| formula | symmetry | system | method | remark | result |
|---|---|---|---|---|---|
| IGZO (InGaZnO4) | P2/m, monoclinic | point defect Au_{Ga}, Ga and Zn ordered in rows, charge -1, spin 1/2, about Cs symmetry, nucleus: Zn with 5 O at 1.99 to 2.12 Å, 3.13 Å from the atom with the most spin, mean of 2 alike | r²SCAN on HSE06 geometries | the isotropic part lacks core polarization | isotropic ⁶⁷Zn hyperfine coupling a -4.74 MHz; axial ⁶⁷Zn hyperfine coupling b (A∥ = a + 2b) 0.08 MHz |
| dissociation of adsorbed HCOOH into adsorbed COOH and H on C6H6-precovered Mo(110) (1.7 C6H6 per nm²) | - | cell cross-section 1.75 nm^2 | rev-vdW-DF2 | the barrier may be too high, as the path starts above the reactants' lowest state | C-H distance in the transition state (breaking bond) 1.42 Å; magnitude of the transition state's imaginary frequency (rigid slab) 528 cm-1; net Bader charge on the adsorbate in the transition state -1.03 e; zero-point correction to the forward barrier -0.14 eV |